First-principles data

With PET-OMAD-S (machine-learned potential), we obtain for Ba4 Ge3 Mg4 Pb1 (space group I4mm, no. 107) a VRH shear modulus G of 20.48 GPa, an E_VRH of 50.48 GPa, a maximum phonon frequency at Γ (simulation cell) of 249.4 cm-1, an energy of mixing ΔE_mix (reference states: BaMgPb and BaMgGe, both in space group P4/nmm) of 12.62 meV/atom, a Poisson's ratio (Voigt–Reuss–Hill average) of 0.232 and a polycrystalline longitudinal sound velocity of 3.401 km/s. Calculations on Li1 O6 Pb2 Sc1 (space group R3, no. 146) with SevenNet-0 (machine-learned potential) yield a VRH shear modulus G of 42.60 GPa, an E_VRH of 110.2 GPa, an elastic tensor component C11 of 157.5 GPa, an elastic tensor component C12 of 73.16 GPa, an elastic tensor component C13 of 53.90 GPa and an elastic tensor component C33 of 130.7 GPa.